First-principles data

r2SCAN+rVV10 predicts that a short-circuited Mo(110)/wurtzite Ga0.67Sc0.33N(0001)/Mo(110) capacitor (N = 8 cation planes, ordered supercell with zigzag chains of the less abundant cation, bcc Mo adapted to the film's in-plane lattice, single domain) (remark: not checked against measurements) has a minimum in-plane principal strain applied to the electrode to match the film (positive for tension) of -3.3 % and a major principal strain imposed on the electrode to fit the film (positive in tension) of 5.2 %. r2SCAN+rVV10 gives an MFM capacitor at 0 V (ferroelectric: tetragonal P4mm PbZr0.5Ti0.5O3 (001), both electrodes: Ir (001)) (17 cation monolayers, terminated by (Zr,Ti)O2 planes, ordered alloy, strained fcc Ir fitted to the film, sharp single-domain model) (remark: not checked against measurements) a minimum in-plane principal strain applied to the electrode to match the film (positive for tension) of 3.7 % and a major principal strain imposed on the electrode to fit the film (positive in tension) of 3.7 %. r2SCAN+rVV10 gives the TiC/o-ZrO2/TiC stack in short circuit ((001)-oriented Pca2_1 film, C-terminated (111) electrodes) (8 cation planes thick, rock-salt TiC strained to fit the film, single domain, polarization counted from cubic fluorite) (remark: not checked against measurements) a minimum in-plane principal strain applied to the electrode to match the film (positive for tension) of -0.6 % and a major principal strain imposed on the electrode to fit the film (positive in tension) of -0.4 %. r2SCAN+rVV10 predicts that a short-circuited Pd(111)/wurtzite Ga0.67Sc0.33N(0001)/Pd(111) capacitor (single-domain ordered-alloy slab with 8 cation planes, minority cations forming zigzag chains, fcc palladium strained to fit the slab, atomically abrupt interfaces) (remark: not checked against measurements) has a minimum in-plane principal strain applied to the electrode to match the film (positive for tension) of 3.8 % and a major principal strain imposed on the electrode to fit the film (positive in tension) of 3.8 %. r2SCAN+rVV10 predicts that a shorted capacitor of wurtzite ZnO (0001) between N-ended TiN(111) electrodes (8 cation planes thick, rock-salt TiN strained to fit the film, single domain) (remark: not checked against measurements) has a minimum in-plane principal strain applied to the electrode to match the film (positive for tension) of -4.7 % and a major principal strain imposed on the electrode to fit the film (positive in tension) of -4.7 %. r2SCAN+rVV10 predicts that a zero-bias junction of w-Ga0.67Sc0.33N(0001) with Si-terminated NiSi2(111) on both sides (8 cation planes, zigzag-chain alloy, strained fluorite-type NiSi2 electrodes, atomically sharp interfaces, single domain) (remark: not checked against measurements) has a minimum in-plane principal strain applied to the electrode to match the film (positive for tension) of -1.4 % and a major principal strain imposed on the electrode to fit the film (positive in tension) of -1.3 %.